DFT results

PET-OMat-S (machine-learned potential) gives Mo4RuCo [R-3m] (at 6 GPa) a volume of 16.0 Å³ per atom.